When Bi2 N5 Na2 Zr10 (space group I4̄m2) is calculated with r2SCAN meta-GGA, the formation energy per atom is -1.17 eV atom⁻¹. We ran r2SCAN+rVV10 on B2 Br4 Cd1 Dy3 F1 H8 O2 (space group Pm) (remark: 4f moments left out) and found that its magnetic moment per atom is 0.00 Bohr magnetons per atom. When N1 O5 Si1 Tm2 Y1 (space group Cmc2₁) is calculated with r2SCAN meta-GGA, the K0 is 161 GPa. When Cd3 Ge1 Te4 (space group I4̄2m) is calculated with r2SCAN+rVV10, the volume is 35.5 A^3/atom.